gas-phase protolysis Mo((CH3)3CN)2Cl2 + CH3OH → Mo((CH3)3CN)2(CH3O)Cl + HCl
functional: PBE0-D3(BJ)//ωB97X-D3(BJ)
remark: the same calculation in ωB97M-V missed its lab check on transition metals' reaction enthalpies
enthalpy change of the reaction at 298 K: 36.6 kJ/mol

protolytic ligand substitution of HfCl₄(g) with (CH₃)₃CNH₂(g) that produces Hf((CH₃)₃CNH)Cl₃(g) and releases HCl(g)
functional: r2SCAN-D4//ωB97X-D3(BJ)
remark: the same calculation in ωB97M-V missed its lab check on transition metals' reaction enthalpies
enthalpy change of the reaction at 298 K: 65.5 kJ/mol

gas-phase abstraction from AlH(CH₃)₂ by atomic bromine to form Al(CH₃)₂ and HBr
functional: PBE0-D3(BJ)//ωB97X-D3(BJ)
enthalpy change of the reaction at 298 K: -21.3 kJ/mol

gas-phase abstraction Rh(EtCp)(cod) + CH3 → Rh(cyclo[C(CHCH3)CHCHCHCH])(cod) + CH4, cod: 1,5-cyclooctadiene
functional: r2SCAN-D4//ωB97X-D3(BJ)
remark: the same calculation in ωB97M-V missed its lab check on transition metals' reaction enthalpies
enthalpy change of the reaction at 298 K: -76.0 kJ/mol

gas-phase abstraction reaction of Ta(CH₃)₃Cl₂ with NH₂ to give Ta(CH₂)(CH₃)₂Cl₂ and NH₃
functional: ωB97M-V//ωB97X-D3(BJ)
remark: this method missed its lab check on transition metals' reaction enthalpies
enthalpy change of the reaction at 298 K: -40.2 kJ/mol
reaction Gibbs energy ΔrG at 100 °C and 1 bar: -45.7 kJ/mol
reaction Gibbs energy ΔrG at 200 °C and 1 bar: -47.3 kJ/mol
reaction Gibbs energy ΔrG at 300 °C and 1 bar: -48.9 kJ/mol
reaction Gibbs energy ΔrG at 400 °C and 1 bar: -50.5 kJ/mol

gas-phase protolysis Rh(MeCp)(chd) + HBr → Rh(chd)Br + MeCpH, MeCpH: 1-methylcyclopentadiene, chd: 1,3-cyclohexadiene
functional: PW6B95-D3(BJ)//ωB97X-D3(BJ)
remark: the same calculation in ωB97M-V missed its lab check on transition metals' reaction enthalpies
enthalpy change of the reaction at 298 K: 67.8 kJ/mol

the gas-phase ligand exchange Hf(CH3)3I + Al(CH3)3 → Hf(CH3)4 + Al(CH3)2I
functional: PBE0-D3(BJ)//ωB97X-D3(BJ)
remark: not checked against measurements
enthalpy change of the reaction at 298 K: 36.9 kJ/mol

protolytic elimination of CH₄ from Sn(CH₃)I₃ + HI to form SnI₄ in the gas phase
functional: CCSD(T)//ωB97X-D3(BJ)
enthalpy change of the reaction at 298 K: -99.9 kJ/mol

the gas-phase ligand exchange HfF4 + BCl3 → HfClF3 + BCl2F
functional: PBE0-D3(BJ)//ωB97X-D3(BJ)
remark: not checked against measurements
enthalpy change of the reaction at 298 K: -37.8 kJ/mol

gas-phase ligand exchange AlF3 + Si(CH3)3(N(CH3)2) → Al(N(CH3)2)F2 + SiF(CH3)3
functional: ωB97M-V//ωB97X-D3(BJ)
remark: not checked against measurements
enthalpy change of the reaction at 298 K: -18.7 kJ/mol
reaction Gibbs energy ΔrG at 100 °C and 1 bar: -19.5 kJ/mol
reaction Gibbs energy ΔrG at 200 °C and 1 bar: -19.9 kJ/mol
reaction Gibbs energy ΔrG at 300 °C and 1 bar: -20.4 kJ/mol
reaction Gibbs energy ΔrG at 400 °C and 1 bar: -20.8 kJ/mol

protolytic elimination of CH₄ from TaH₂(CH₃)Cl₂ + H₂ to form TaH₃Cl₂ in the gas phase
functional: PBE0-D3(BJ)//ωB97X-D3(BJ)
remark: the same calculation in ωB97M-V missed its lab check on transition metals' reaction enthalpies
enthalpy change of the reaction at 298 K: -17.8 kJ/mol

protolytic elimination of HF from GaF₃ + PH₃ to form Ga(PH₂)F₂ in the gas phase
functional: PW6B95-D3(BJ)//ωB97X-D3(BJ)
enthalpy change of the reaction at 298 K: 6.3 kJ/mol

gas-phase reaction Mo(CO)5 + Si(NH2)4 → MoH(NHSi(NH2)3)(CO)5, second reactant: a molecular model of an amino group; surface modeled: silicon nitride
functional: ωB97M-V//ωB97X-D3(BJ)
remark: not checked against measurements; the pair has a much lower bound form, so the molecule may stay on the site instead; the path may end in a higher isomer of the product
enthalpy change of the reaction at 298 K: 23.4 kJ/mol
reaction Gibbs energy ΔrG at 100 °C and 1 bar: 84.0 kJ/mol
reaction Gibbs energy ΔrG at 200 °C and 1 bar: 101.0 kJ/mol
reaction Gibbs energy ΔrG at 300 °C and 1 bar: 118.0 kJ/mol
reaction Gibbs energy ΔrG at 400 °C and 1 bar: 134.9 kJ/mol

gas-phase abstraction Rh(EtCp)(cod) + OH → Rh(cyclo[CH2CH2CHCHCH2CHCHCH])(EtCp) + H2O, cod: 1,5-cyclooctadiene
functional: r2SCAN-D4//ωB97X-D3(BJ)
remark: the same calculation in ωB97M-V missed its lab check on transition metals' reaction enthalpies
enthalpy change of the reaction at 298 K: -127.1 kJ/mol

gas-phase silylation ScCp2Cl + SiH4 → Sc(SiH3)CpCl + CpH
functional: r2SCAN-D4//ωB97X-D3(BJ)
remark: not checked against measurements
enthalpy change of the reaction at 298 K: 218.5 kJ/mol

protolytic elimination of HCl from MoOCl₃I + HI to form MoOCl₂I₂ in the gas phase
functional: PBE0-D3(BJ)//ωB97X-D3(BJ)
remark: the same calculation in ωB97M-V missed its lab check on transition metals' reaction enthalpies
enthalpy change of the reaction at 298 K: -4.0 kJ/mol